* Mg$_3$Cu$_2$Ag$_3$ in C222: PBE (remark: doubtful: it includes the strain energy of another functional's geometry) ΔH$_{mix}$ relative to Mg$_3$Cu$_5$ (C222) and Mg$_3$Ag$_5$ (C222) 23.79 meV atom⁻¹